Simulation summary

Within PBEsol, the (001) tetragonal gadolinium niobate surface (8.3 Å thick) is found to have a total magnetic moment per atom of 1.17 μB/atom.

the (110) cubic Ta$_2$MnFe surface (Fm$\bar{3}$m) (6.4 Å thick) was studied in PBEsol, where its total magnetic moment per atom equals 0.20 μB/atom.

Within LDA+U, the (110) tetragonal K$_2$NiO$_2$ surface (I4/mmm) (5.5 Å thick) is found to have a total magnetic moment per atom of 0.40 μB/atom.

Within r2SCAN, a (100) slab of SrFeCoSi$_2$ (thickness ≈ 12 Å) (remark: doubtful) is found to have a total magnetic moment per atom of 0.35 μB/atom.